Computed values

Q: What does r2SCAN+rVV10 give for a (100)-oriented surface of C3H10N2TeZn [#57] (H-terminated, with CH2 beneath, from the bulk band edges)?
A: The ionization energy is 4.04 eV.

Q: What does r²SCAN give for the (111) surface of YCu2O4 [C2/c] (ending in Cu over O, from the bulk band edges)?
A: The ionization energy is 4.83 eV.